Computed values

ordered Mg0.5Zn0.5S (P-4m2)
functional: LDA
remark: doubtful: it includes the strain energy of another functional's geometry
energy of mixing ΔE_mix (reference states: ZnS and MgS, both in space group F-43m): 16.67 meV atom⁻¹